Computed values

Calculations on F-site O in cotunnite-type calcium fluoride (4c site (0.48, 0.25, 0.84), most favorable growth conditions for this defect) with r2SCAN with HSE06 band edges yield an E_f(q = +3, EF = E_VBM) of -1.01 eV, an E_f(q = +2, EF = E_VBM) of -1.27 eV, an E_f(q = +1, EF = E_VBM) of -0.23 eV, an E_f(q = 0, EF = E_VBM) of 1.48 eV and an E_f(q = -1, EF = E_VBM) of 5.73 eV.
With r2SCAN with HSE06 band edges, we obtain for S-site F in rhombohedral CdGaPS in R3m (under the most favorable growth conditions for the defect) (remark: further charges may be stable) an E_f(q = +1, EF = E_VBM) of -0.53 eV, an E_f(q = 0, EF = E_VBM) of 1.08 eV and an E_f(q = -1, EF = E_VBM) of 2.50 eV.
With r2SCAN with HSE06 band edges, we obtain for Y-site Zr in orthorhombic yttrium oxytungstate in P2₁2₁2₁ (4a site (0.02, 0.1, 0.47), most favorable growth conditions for the defect) (remark: further charges may be stable) an E_f(q = +1, EF = E_VBM) of -3.29 eV and an E_f(q = 0, EF = E_VBM) of 0.55 eV.
Calculations on a H interstitial defect in triclinic SrSi₇P₁₀ in P1 (under the most favorable growth conditions for the defect) with r2SCAN with HSE06 band edges yield an E_f(q = +1, EF = E_VBM) of -0.11 eV, an E_f(q = 0, EF = E_VBM) of 1.23 eV and an E_f(q = -1, EF = E_VBM) of 2.60 eV.
Calculations on a vacant C site in triclinic C₁₅H₁₀Cl₂O in P-1 (chemical potentials from equilibrium with the compound's decomposition products, position 2i, (x, y, z) = (0.42, 0.48, 0.32)) with r2SCAN+rVV10 with HSE06 band edges yield an E_f(q = +1, EF = E_VBM) of 0.60 eV and an E_f(q = 0, EF = E_VBM) of 0.73 eV.
With r2SCAN with HSE06 band edges, we obtain for interstitial Zr in orthorhombic barium hexafluorozirconate in Cmme (under the most favorable growth conditions for the defect) (remark: further charges may be stable) an E_f(q = +4, EF = E_VBM) of -21.67 eV, an E_f(q = +3, EF = E_VBM) of -16.67 eV, an E_f(q = +2, EF = E_VBM) of -10.08 eV, an E_f(q = +1, EF = E_VBM) of -3.38 eV and an E_f(q = 0, EF = E_VBM) of 4.11 eV.
With r2SCAN with HSE06 band edges, we obtain for S-site F in orthorhombic BaAl₄S₇ in Pmn2₁ (2a site (0, 0.86, 0.52), most favorable growth conditions for the defect) an E_f(q = +1, EF = E_VBM) of -1.61 eV and an E_f(q = -1, EF = E_VBM) of 4.68 eV.
Calculations on interstitial Se in tetragonal CdZn₃Se₄ in P-4m2 (under the most favorable growth conditions for the defect) with r2SCAN+rVV10 with HSE06 band edges yield an E_f(q = +2, EF = E_VBM) of 1.75 eV, an E_f(q = +1, EF = E_VBM) of 1.52 eV, an E_f(q = 0, EF = E_VBM) of 1.75 eV, an E_f(q = -1, EF = E_VBM) of 4.54 eV and an E_f(q = -2, EF = E_VBM) of 6.67 eV.
With r2SCAN+rVV10 with HSE06 band edges, we obtain for O on P's site in black P in Cmce (in the growth that favours it most) an E_f(q = 0, EF = E_VBM) of 2.25 eV and an E_f(q = -1, EF = E_VBM) of 2.27 eV.
Calculations on Sn vacancy in Cu2CdSnTe4 in I-42m (in the growth that favours it most) with r2SCAN+rVV10 with HSE06 band edges yield an E_f(q = +2, EF = E_VBM) of 2.04 eV, an E_f(q = +1, EF = E_VBM) of 2.30 eV, an E_f(q = -2, EF = E_VBM) of 3.18 eV, an E_f(q = -3, EF = E_VBM) of 3.79 eV and an E_f(q = -4, EF = E_VBM) of 5.40 eV.
Calculations on a H interstitial defect in rhombohedral MgHgO₂ in R-3m (at the chemical potentials of the host's decomposition phases) with r2SCAN with HSE06 band edges (remark: further charges may be stable) yield an E_f(q = +1, EF = E_VBM) of -0.71 eV.
Calculations on As-site C in tetragonal Zn₂SnSiAs₄ in I-4 (under the most favorable growth conditions for the defect) with r2SCAN with HSE06 band edges yield an E_f(q = 0, EF = E_VBM) of 2.90 eV and an E_f(q = -1, EF = E_VBM) of 2.93 eV.
With r2SCAN with HSE06 band edges, we obtain for a H interstitial defect in hexagonal RbZnBe₃F₉ in P-6c2 (under the most favorable growth conditions for the defect) (remark: further charges may be stable) an E_f(q = +1, EF = E_VBM) of -2.74 eV, an E_f(q = 0, EF = E_VBM) of 3.18 eV and an E_f(q = -1, EF = E_VBM) of 9.09 eV.
With r2SCAN with HSE06 band edges, we obtain for a H interstitial defect in cubic scandium nitride (under the most favorable growth conditions for the defect) an E_f(q = +1, EF = E_VBM) of 0.73 eV and an E_f(q = 0, EF = E_VBM) of 1.65 eV.
Calculations on a vacant Hg site in monoclinic Cu₂HgSiTe₂Se₂ in C2 (under the most favorable growth conditions for the defect) with r2SCAN+rVV10 with HSE06 band edges (remark: further charges may be stable) yield an E_f(q = -1, EF = E_VBM) of 1.34 eV and an E_f(q = -2, EF = E_VBM) of 1.47 eV.
With r2SCAN with HSE06 band edges, we obtain for P-site N in monoclinic magnesium tetraphosphide in P2₁/c (4e position (0.25, 0.21, 0.75), grown under conditions most conducive to this defect) an E_f(q = 0, EF = E_VBM) of 1.28 eV.